Calculated properties

Calculations on Sc on Zn's site in zinc-blende ZnSe (F-43m) (charge +1) with r²SCAN (remark: such values missed their lab check, which had only other elements) yield an initial-state Se 3d binding-energy shift from the perfect crystal (mean over 4 atoms 2.6 Å from the defect's centre) of 0.41 eV and an initial-state Zn 2p binding-energy shift from the perfect crystal (mean over 12 atoms 4.1 Å from the defect's centre) of 0.40 eV.